Task: estimate the r2SCAN+rVV10 result for tetragonal Cd1 S4 Si1 Tl2 (I-42m).
Answer: magnetic moment 0.0 μ_B/atom

Q: What does r2SCAN+rVV10 give for rhombohedral Al6 Li1 Si1 (R-3m)?
A: The magnetic moment is 0.0 μ_B/atom.

Q: What does optB86b-vdW give for S (P3221)?
A: The magnetic moment is 0.0 μ_B/atom.

Q: What does r2SCAN+rVV10 give for Na2MgSiS4 (C2/c)?
A: The magnetic moment is 0.0 μ_B/atom.

Task: estimate the vdW-DF3-opt2 result for zinc-blende HgSe (F-43m).
Answer: magnetic moment 0.0 μ_B/atom

Q: What does HSEsol give for trigonal ordered Ga0.25Al0.75Se (P3m1)?
A: The magnetic moment is 0.0 μ_B/atom.

Q: What does r²SCAN give for NaSr4Al2B8O18Cl3 (P42nm)?
A: The magnetic moment is 0.0 μ_B/atom.

Task: estimate the r2SCAN+rVV10 result for orthorhombic S2 W1 (Pnnm).
Answer: magnetic moment 0.0 μ_B/atom

Task: estimate the r²SCAN result for hexagonal Ge3 Nd2 Zn6 (P-62m) (remark: 4f moments left out).
Answer: magnetic moment 0.0 μ_B/atom

Q: What does r²SCAN give for monoclinic Ag1 Cd1 Li1 Se4 Sn1 (Pc)?
A: The magnetic moment is 0.0 μ_B/atom.

Task: estimate the HSE result for tetragonal Hg1 In4 Rh2 Zn1 (P4_2/m).
Answer: magnetic moment 0.0 μ_B/atom

Q: What does r²SCAN give for tetragonal Ca2 S8 Tm5 (I4/mmm) (remark: 4f moments left out)?
A: The magnetic moment is 0.0 μ_B/atom.

Task: estimate the r²SCAN result for ThAl4C4 (I4/m).
Answer: magnetic moment 0.0 μ_B/atom

Task: estimate the HSEsol result for cubic Al1 Sb1 (F-43m).
Answer: magnetic moment 0.0 μ_B/atom

Task: estimate the r²SCAN result for monoclinic Mn1 O4 Pt1 (P2/m).
Answer: magnetic moment 0.0 μ_B/atom

Q: What does r²SCAN give for orthorhombic Ag (C222_1)?
A: The magnetic moment is 0.0 μ_B/atom.

Q: What does r²SCAN give for orthorhombic ordered Mg0.5Zn0.5Br2 (Cmcm)?
A: The magnetic moment is 0.0 μ_B/atom.

Task: estimate the r2SCAN+rVV10 result for monoclinic Bi3 I6 Te2 Tl1 (C2).
Answer: magnetic moment 0.0 μ_B/atom

Q: What does HSE give for AgI (Fm-3m)?
A: The magnetic moment is 0.0 μ_B/atom.

Task: estimate the r2SCAN+rVV10 result for tetragonal Cl4 O1 Ru1 (I4).
Answer: magnetic moment 0.0 μ_B/atom

Q: What does r²SCAN give for Y2Ag6O2Br7Cl (P4mm)?
A: The magnetic moment is 0.0 μ_B/atom.

Q: What does r²SCAN give for LuYMgS4 (Imma)?
A: The magnetic moment is 0.0 μ_B/atom.

Task: estimate the r2SCAN+U result for monoclinic Ni5 O6 (C2/m).
Answer: magnetic moment 0.4 μ_B/atom

Q: What does r²SCAN give for Heusler Co2TiSn?
A: The magnetic moment is 0.5 μ_B/atom.
In experiments on Co2TiSn (Fm-3m), the saturation moment per atom is 0.482 μB (L2_1).

Q: What does HSE give for K4Zn7Sn6Sb10 (R3m)?
A: The magnetic moment is 0.0 μ_B/atom.

Task: estimate the r²SCAN result for trigonal Ca1 Mn2 Nb3 O9 (P3c1).
Answer: magnetic moment 0.5 μ_B/atom

Task: estimate the r²SCAN result for monoclinic C6 La2 Sr1 (P2_1).
Answer: magnetic moment 0.0 μ_B/atom

Q: What does r²SCAN give for AcRhC2 (P41)?
A: The magnetic moment is 0.0 μ_B/atom.

Task: estimate the r²SCAN result for cubic Co1 Pa1 Pb1 (F-43m).
Answer: magnetic moment 0.0 μ_B/atom

Q: What does r²SCAN give for Zr6SiB11 (P-62m)?
A: The magnetic moment is 0.0 μ_B/atom.

Q: What does r²SCAN give for triclinic Ca2 O16 Zr7 (P-1)?
A: The magnetic moment is 0.0 μ_B/atom.

Q: What does r²SCAN give for trigonal C1 O2 Th2 (P-3m1)?
A: The magnetic moment is 0.0 μ_B/atom.